DFT results

crystal, symmetry, functional, result
Hf₃CuZn₃, #44, r2SCAN, mean Bader basin volume (Hf) 16.6 Å³; mean Bader basin volume (Cu) 16.7 Å³; mean Bader basin volume (Zn) 17.9 Å³
Sr₂Pt₄Ga₃Bi, #115, r2SCAN, mean Bader basin volume (Sr) 18.3 Å³; mean Bader basin volume (Pt) 26.3 Å³; mean Bader basin volume (Ga) 15.3 Å³; mean Bader basin volume (Bi) 23.9 Å³
C₈H₁₂Br₂N₅ORe, #2, r2SCAN+rVV10, mean Bader basin volume (Re) 13.0 Å³; mean Bader basin volume (C) 10.2 Å³; mean Bader basin volume (O) 16.2 Å³; mean Bader basin volume (N) 17.0 Å³; mean Bader basin volume (H) 6.2 Å³; mean Bader basin volume (Br) 38.9 Å³
alpha-aluminum oxide hydroxide, -, r2SCAN, mean Bader basin volume (Al) 3.2 Å³; mean Bader basin volume (O) 12.5 Å³; mean Bader basin volume (H) 1.3 Å³